Computed values

We ran r2SCAN with HSE06 band edges on a vanadium atom occupying a Ga lattice site in wurtzite gallium monoarsenide (in the growth that favours it most) and found that its defect formation energy of the +2 charge state for EF at the valence band edge is 2.19 eV, its defect formation energy of the +1 charge state for EF at the valence band edge is 1.52 eV, its defect formation energy of the 0 charge state for EF at the valence band edge is 1.22 eV, its defect formation energy of the -1 charge state for EF at the valence band edge is 2.36 eV and its defect formation energy of the -2 charge state for EF at the valence band edge is 4.29 eV.
We ran r2SCAN with HSE06 band edges on a missing Ga atom in Ga4MgO7 in C2/c (site 8f at 0.12 0.44 0.71) and found that its (-/2-) CTL above the VBM is 2.39 eV, its (-/2-) CTL below the CBM is 2.11 eV, its (2-/3-) CTL above the VBM is 3.06 eV and its (2-/3-) CTL below the CBM is 1.44 eV.
When a Ta atom occupying a Mo lattice site in Mo2O11P2 in Pnma (site 4c at 0.25 0.25 0.48, in the growth that favours it most) is calculated with r2SCAN with HSE06 band edges (remark: further charges may be stable), the defect formation enthalpy with the Fermi energy at midgap is 2.70 eV.
We ran DFT-r2SCAN on the AgMg2Sc2(101) surface in I4/mmm (top layer Ag, then Mg) and found that its electron work function is 3.75 eV.
When the Ba3Mo2O18P4(01-1) surface in P-1 (top layer O (out of BaO2P), then O, BaOP (out of BaO2P) and 2 O) is calculated with r2SCAN+U, the local magnetic moment of the topmost Mo atoms is 0.41 μB.
We ran DFT-HSE06 on the (100) surface of silicon(IV) oxide (SiO2) in P21/c (top layer O, then Si, from the bulk band edges) and found that its valence band maximum below the vacuum level is 10.68 eV. Measurements on SiO2 (amorphous) find an ionisation energy of 9.4 eV.
When the PrTlTe2(10-14) surface in R-3m (top layer Te, then TlPr) is calculated with r2SCAN+rVV10 (remark: 4f levels left out), the half the trace of the surface stress tensor (tensile positive) is 0.2 N/m.
When migration of the P interstitial in ordered zinc blende SiGe (q=-1) is calculated with DFT-r2SCAN, the energy barrier for migration in three dimensions is 0.67 eV.
We ran r2SCAN with HSE06 band edges on a C interstitial in rutile titanium(IV) oxide in P42/mnm and found that its emission FWHM at 300 K for hole capture in charge state +3 is 0.63 eV.
We ran DFT-r2SCAN on the CuY2KS4(130) surface in Cmcm (top layer half a plane of Cu, then K) and found that its half the trace of the surface stress tensor (tensile positive) is 0.9 N/m.
When the (110) surface of La2Pd3Al5 in Ibam (ending in half a plane of La over PdAl) is calculated with DFT-r2SCAN, the electron work function is 3.18 eV.
When UOBr2 in Cm is calculated with r2SCAN+rVV10, the net magnetic moment μ is 0.50 μB/atom.
We ran DFT-r2SCAN on the (102) surface of Ti4ZnGa3 in Fmmm (ending in Ti4ZnGa3 over Ti4ZnGa3) and found that its electron work function is 4.15 eV.
We ran DFT-HSE06 on the Al2Ag2TeS3(110) surface in C2 (top layer Ag, then S, from the bulk band edges) and found that its valence band maximum below the vacuum level is 6.09 eV.
When the CuGdO2(10-10) surface in P63/mmc (top layer CuO2, then 2 Gd) is calculated with DFT-r2SCAN, the energy of filled surface states above the top of the valence band is 0.39 eV, the bulk CBM minus lowest unoccupied surface-state energy is 0.17 eV and the half the trace of the surface stress tensor (tensile positive) is 0.3 N/m.
When Re2N in P63/mmc is calculated with DFT-r2SCAN, the Fermi-level density of states g(EF) in the presence of SOC is 0.34 per eV per atom.
We ran DFT-HSE06 on interstitial Si in GeSiS3 in P21/c and found that its (0/-) CTL above the VBM is 2.21 eV, its (0/-) CTL below the CBM is 0.69 eV, its (-/2-) CTL above the VBM is 2.56 eV and its (-/2-) CTL below the CBM is 0.33 eV.
We ran r2SCAN+rVV10 on Hg2MgTe3 in Cc and found that its ΔEf is -0.44 eV atom⁻¹.
When a C atom occupying a Sb lattice site in Al2Sr5Sb6 in Pnma (site 8d at 0.17 0.56 0.17, in the growth that favours it most) is calculated with r2SCAN+rVV10 with HSE06 band edges, the defect formation energy of the +1 charge state for EF at the valence band edge is 3.62 eV, the defect formation energy of the 0 charge state for EF at the valence band edge is 3.14 eV and the defect formation energy of the -1 charge state for EF at the valence band edge is 3.16 eV.
We ran DFT-HSE06 on a missing Zn atom in ZnAgPS4 in Pna21 (remark: further charges may be stable) and found that its (0/2-) CTL above the VBM is 1.19 eV and its (0/2-) CTL below the CBM is 2.21 eV.
We ran r2SCAN with HSE06 band edges on a missing O atom in Al5Bi3O12 in Ia-3d (in the growth that favours it most) (remark: further charges may be stable) and found that its defect formation enthalpy with the Fermi energy at midgap is 2.95 eV.
We ran r2SCAN with HSE06 band edges on a missing Se atom in HgAg2SiSe2S2 in Fmm2 (in the growth that favours it most) (remark: further charges may be stable) and found that its defect formation enthalpy with the Fermi energy at midgap is 1.27 eV.
We ran DFT-r2SCAN on the (100) surface of Nd2Pt2O7 in Fd-3m (ending in half a plane of Nd2Pt2 over O, from the bulk band edges) (remark: 4f levels left out) and found that its electron affinity χ is 2.26 eV.
When the Cu2SrSi(0001) surface in R-3m (top layer Cu, then Si) is calculated with DFT-r2SCAN, the electron work function is 4.82 eV.